DFT results

When the (H_i–N_B) defect complex in h-BN [P6_3/mmc] (at the measured lattice, charge +1, atom: B with 3 N at 1.43 to 1.47 Å, 2.5 Å from the defect) is calculated with HSE06 ΔSCF on r2SCAN geometries (remark: such values missed their lab check, which had only other elements), the core-level B 1s binding-energy shift (relative to the perfect crystal) is 1.38 eV.

When the reaction Rh(EtCp)(cod)* + O* → Rh(cyclo[C(CHCH3)CHCHCHCH])(cod)* + OH* on Rh(211) (cod: 1,5-cyclooctadiene) is calculated with r2SCAN+rVV10//rev-vdW-DF2 (remark: this method puts whole depositions too far uphill; an adsorbate's ring lies on the surface, and has nearly left its metal; a bond is so stretched that an adsorbate may be little more than its pieces; the slab's lower magnetic state isn't used), the reaction energy (each species adsorbed separately) is -1.45 eV.